Computed values

alpha-quartz silicon dioxide (space group P3_221), C interstitial, charge -1, spin 1/2, about C1 symmetry, nucleus: O with 2 Si at 1.62 to 1.63 Å, 2.76 Å from the atom with the most spin / HSE06 / net p-electron spin within the atom's projector augmented-wave sphere 0.009 electrons
monoclinic hafnia, Mo interstitial, charge -3, spin 1/2, about C1 symmetry, nucleus: O with 4 Hf at 2.11 to 2.25 Å, 3.63 Å from the atom with the most spin / HSE06 (remark: this charge is never the stable one) / net p-electron spin within the atom's projector augmented-wave sphere 0.009 electrons